First-principles data

crystal  case  method  remark  VBM depth below vacuum [eV]
Al2InGaTeSe3  sheet, +1% biaxial strain in its plane  PBE0@PBE  doubtful  6.62
GaSbSe₂Te  free-standing 2D crystal  PW91  doubtful  5.30
HfSSe  sheet  DFT-r2SCAN  -  6.16
hafnium zirconium tin sulfide (Hf₂ZrSnS₈)  free-standing 2D crystal, on the lattice of Hf2TiSnS8  DFT-PBEsol  -  6.31
SnZnSSe  sheet  DFT-PBE  doubtful  5.33
AlN  sheet  DFT-HSE06  -  6.13
niobium rhenium sulfide (NbReS₄)  free-standing 2D crystal  DFT (LDA)  -  5.97
WSSe  free-standing 2D crystal, on the lattice of TiSSe  DFT-PBE  doubtful  5.52
In₄TeSSe₂  free-standing 2D crystal  DFT-PBEsol  doubtful  5.79
HfTiAs2Br2  sheet, +2% biaxial strain in its plane  DFT-HSE06  doubtful  5.79
gallium sulfide (GaS)  free-standing 2D crystal  PBE+D4  -  6.27
GaSe  sheet  optB88-vdW  -  6.04